Si(111):H (one H per top Si atom) after exchange of 5.2 H per nm² for Cl, one impact of a neutral 50 eV Ar atom, incident along the normal, on a line that passes 1.16 Å from Cl 2.0 Å above the top and 1.16 Å from Si 0.1 Å below the top, slab at 0 K, depths below the host's highest atom, negative above it by r2SCAN molecular dynamics (remark: one trajectory, not a mean) -> E_kin,slab(t = 484.4 fs) 10.30 eV, E_kin,slab(t = 525.1 fs) 10.48 eV